Calculated properties

Fe12Ca2As7 [Pm]; r2SCAN; energy of formation: -0.25 eV per atom
MoLa2O5 [I4/m]; r2SCAN+U shifted to the HSE06 gap; calculated onset above band gap: 0.11 eV; onset of direct absorption at 10 per μm: 1.78 eV; direct absorption at 589 nm: 0.065 per μm; efficiency of an ideal solar cell 0.5 μm thick by direct absorption: 16.7 %
Ir5CoTa2 [Amm2]; r2SCAN; shear modulus: 176 GPa; Young's modulus: 446 GPa; Poisson ratio: 0.27; density: 19.8 g/cm³; hydrostatic bulk modulus: 320 GPa; universal anisotropy index: 0.11
NaGeVSe3 [P21/m]; r2SCAN+rVV10; site moments (V): 1.87 μB